RbKFeBr4 [P-1] by r²SCAN+U+rVV10 -> hole mass mh at 3° off the b-axis 19 m_0
Y2H4Se [R-3m] by r²SCAN -> hole effective mass in the ab plane 0.12 m_0, m*h,∥c 1.8 m_0
C24H34N2O10 [P-1] by r²SCAN+rVV10 -> effective hole mass parallel to a 5.0 m_0
NaInGeS3 [P21/m] by r²SCAN+rVV10 -> hole effective mass along the b axis 0.33 m_0, hole mass mh at 14 degrees from [10−1] 7.6 m_0, hole mass mh at 13 degrees from [101] 13 m_0
KMgNiAtO6 [P312] by r²SCAN+U -> hole effective mass in the ab plane 8.6 m_0
C16H14O7 [P-1] by r²SCAN+rVV10 -> hole mass mh at 8 degrees from [1−10] 5.3 m_0, effective mass of holes at 26° to the a-axis 22 m_0
PbMg3Cl8 [R-3m] by r²SCAN+rVV10 -> hole effective mass in the ab plane 1.2 m_0, m*h,∥c 7.6 m_0
CeHICl [P-3m1] by r²SCAN+rVV10 -> hole effective mass in the ab plane 3.4 m_0
Sr3MgGe2O8 [C2/c] by r²SCAN -> effective hole mass parallel to a 2.8 m_0, hole effective mass along the b axis 6.1 m_0, m*h,∥c 16 m_0
Rb3Nd2DySe6 [C2/m] by r²SCAN+rVV10 -> effective hole mass parallel to a 0.55 m_0, hole effective mass along the b axis 0.55 m_0, mh* (⊥ ab plane) 3.2 m_0
Li3SmTb2S6 [C2/m] by r²SCAN -> mh* (⊥ ab plane) 0.45 m_0, hole effective mass along the b axis 2.3 m_0, effective hole mass parallel to a 2.3 m_0
FrAlPo2 [C2/c] by r²SCAN+rVV10 -> effective mass of holes at 3° to the a-axis 0.55 m_0, mh at 3° to the (001) plane normal 0.84 m_0, hole effective mass along the b axis 1.8 m_0
Cs2BaPa2O7 [I4/mmm] by r²SCAN -> hole effective mass in the ab plane 2.7 m_0, m*h,∥c 0.94 m_0
NaSr2IrO6 [P21/c] by r²SCAN -> hole effective mass along the b axis 6.2 m_0, hole effective mass mh* at 6° from the (100) normal 8.4 m_0, hole effective mass at 6° from the c axis 11 m_0
LaSc3Se6 [P21/m] by r²SCAN -> hole mass mh at 5 degrees from [10−1] 0.25 m_0, hole effective mass along the b axis 0.84 m_0, hole mass mh at 6 degrees from [101] 1.1 m_0
BaRhSbO6 [P312] by r²SCAN -> hole effective mass in the ab plane 2.3 m_0
Rb5AuO2Se [P4/mmm] by r²SCAN+rVV10 -> hole effective mass in the ab plane 2.0 m_0, m*h,∥c 10 m_0
RbKSeO3 [P-3m1] by r²SCAN -> hole effective mass in the ab plane 10 m_0, m*h,∥c 2.6 m_0
CaSiF6·2H2O [P21/c] by r²SCAN -> hole effective mass mh* at 4° from the (100) normal 34 m_0, hole effective mass along the b axis 41 m_0
Ca2CdSb2 [Pnma] by r²SCAN+rVV10 -> effective hole mass parallel to a 0.15 m_0, m*h,∥c 0.57 m_0, hole effective mass along the b axis 0.58 m_0
Rb8Ni3O8 [C2/m] by r²SCAN+U -> hole effective mass along the b axis 7.1 m_0
C5H13NO7 [P21] by r²SCAN+rVV10 -> hole effective mass at 8° from the c axis 2.0 m_0, hole effective mass along the b axis 6.5 m_0, hole effective mass mh* at 8° from the (100) normal 22 m_0
Bi4O5I2 [P21] by r²SCAN -> hole effective mass along the b axis 1.7 m_0, hole mass mh at 4 degrees from [101] 9.1 m_0
RaMgBiH [P3m1] by r²SCAN+rVV10 -> hole effective mass in the ab plane 0.53 m_0, m*h,∥c 4.8 m_0
AuSH [Aem2] by r²SCAN+rVV10 -> m*h,∥c 0.19 m_0, hole effective mass along the b axis 0.46 m_0, effective hole mass parallel to a 1.6 m_0
Rb2PdBr2Cl2 [Pmm2] by r²SCAN+rVV10 -> effective hole mass parallel to a 2.6 m_0, m*h,∥c 23 m_0, hole effective mass along the b axis 36 m_0
C5H9N5S [P21/c] by r²SCAN+rVV10 -> hole effective mass at 14° from the c axis 2.8 m_0, hole effective mass along the b axis 7.4 m_0, hole effective mass mh* at 14° from the (100) normal 14 m_0
RbTl2MoCl8 [P2/m] by r²SCAN+U+rVV10 -> m*h,∥c 0.79 m_0, hole effective mass along the b axis 2.6 m_0
K2AgMnBr5 [Cmc21] by r²SCAN+U+rVV10 -> effective hole mass parallel to a 4.4 m_0, m*h,∥c 7.0 m_0, hole effective mass along the b axis 16 m_0
Ca4SbAsI2 [P2/m] by r²SCAN+rVV10 -> hole effective mass along the b axis 0.32 m_0, mh at 10° to the (001) plane normal 3.2 m_0, effective mass of holes at 10° to the a-axis 5.0 m_0
WO(PO4) [C2/c] by r²SCAN+U -> hole effective mass mh* at 10° from the (100) normal 2.7 m_0, hole effective mass along the b axis 7.1 m_0, hole effective mass at 10° from the c axis 13 m_0
LaGaTeO6 [P-31c] by r²SCAN -> hole effective mass in the ab plane 4.5 m_0, m*h,∥c 3.5 m_0